DFT results

With r2SCAN meta-GGA, we obtain for hexagonal Ag6ZnGa in P-6m2 a crystallographic density D_x of 9.731 g/cm3, a mean nearest-neighbour (NN) spacing of 2.845 Å, a unit-cell edge length a of 5.743 Å, a lattice constant c of 4.674 Å and an average nearest-neighbor distance at the 12-coordinate Ag site of 2.870 Å.